dimer-reconstructed Si(100)-(2×1) surface with each dimer atom capped by one Cl, etch step Cl(g) → Cl (on its neighbour Si), with none of the surface's bonds parted (the first reaction of Cl• near the Si-Si back bond of (*Si)2(*SiCl)SiCl; doped with As; As in place of a subsurface Si, two bonds from the site), 1.18 nm² supercell; r2SCAN+rVV10 (remark: the product is barely a minimum); d(Si–Cl) of the new bond in the product: 2.30 angstrom
Si0.5Ge0.5(100)-(2×1) with its dimer atoms each bearing one Cl, etch step (*Ge)(*Si)SiCl2 + Cl(g) → (*Ge)SiCl3 + *Si• (Cl• breaking the Si-Si back bond; once the site has reacted with 1 Cl2), 1.22 nm² supercell; r2SCAN+rVV10 (remark: includes the strain of a crowded layer; one random arrangement of the alloy; the path was followed in a higher electronic state); d(Si–Cl) of the new bond in the product: 2.05 angstrom